Simulation summary

We ran DFT-PBEsol on NaCdI3 (R-3) (-1% biaxial strain in the (0001) plane) and found that its hole effective mass mh* harmonically averaged over directions is 0.902 m_0, its strain energy is 0.767 meV/atom and its average in-plane normal stress (+ tensile, − compressive) is -0.289 GPa.

When H4MnO2Cl2 (C2/m) (+1.5% uniaxial strain along [001]) is calculated with mBJ (remark: not the ground state; doubtful), the hole effective mass mh* harmonically averaged over directions is 2.721 m_0.

We ran MGGAC on CO2 (carbon dioxide) (#136) (external pressure of 1 GPa) (remark: doubtful) and found that its hole effective mass mh* harmonically averaged over directions is 2.929 m_0.

When SiCl3 (#148) (biaxially strained by -2.4% in the (0001) plane) is calculated with HLE17 (remark: doubtful), the hole effective mass mh* harmonically averaged over directions is 3.561 m_0.